First-principles data

diamond cubic silicon (Fd-3m, cubic), nearest-neighbor V_Si–In_Si pair, -1 charge state, S = 1, nearly D3d by DD-PBE0 on HSE06 geometries (remark: such values missed their lab check; not corrected for spin contamination) -> ZFS parameter D (spin-spin only) 194 MHz, magnitude of the zero-field splitting parameter E (spin-spin contribution only) 0.00 MHz
4H-silicon carbide (P6_3mc, hexagonal), nearest-neighbor H_i–V_Si pair, 4H stacking, Q = -1 e, electron spin 1, hexagonal (h) Si position, defect symmetry ≈ C_3v by DFT-HSE06 (remark: such values missed their lab check; not corrected for spin contamination) -> ZFS parameter D (spin-spin only) 1954 MHz, magnitude of the zero-field splitting parameter E (spin-spin contribution only) 0.00 MHz
alpha-quartz silica (P3_221, trigonal), P_O center, Q = +1, S = 1, ~C1 by DFT-HSE06 (remark: such values missed their lab check; the ground state is unsure; not corrected for spin contamination) -> ZFS parameter D (spin-spin only) 9853 MHz, magnitude of the zero-field splitting parameter E (spin-spin contribution only) 227 MHz
carbon (Fd-3m, cubic), Cl_C center, charge state 0, total spin 3/2, approximate point group C2v by r2SCAN on HSE06 geometries (remark: such values missed their lab check; the ground state is unsure; not corrected for spin contamination) -> ZFS parameter D (spin-spin only) 1517 MHz, magnitude of the zero-field splitting parameter E (spin-spin contribution only) 306 MHz
h-BN (P63/mmc), vacancy of B, at the measured lattice, charge -1, spin 1, about D3h symmetry by DFT-HSE06 (remark: such values missed their lab check; not corrected for spin contamination) -> ZFS parameter D (spin-spin only) 2690 MHz, magnitude of the zero-field splitting parameter E (spin-spin contribution only) 0.00 MHz
wurtzite aluminum nitride, C_i center, net charge 0, S = 1 spin state, roughly Cs-symmetric by PBEsol on HSE06 geometries (remark: such values missed their lab check; the ground state is unsure; not corrected for spin contamination; values under 150 MHz may be the supercell's) -> ZFS parameter D (spin-spin only) 10189 MHz, magnitude of the zero-field splitting parameter E (spin-spin contribution only) 9 MHz
wurtzite gallium nitride, N_i center, net charge +1, S = 1 spin state, roughly Cs-symmetric by DFT-HSE06 (remark: such values missed their lab check; not corrected for spin contamination; values under 150 MHz may be the supercell's) -> ZFS parameter D (spin-spin only) 17468 MHz, magnitude of the zero-field splitting parameter E (spin-spin contribution only) 60 MHz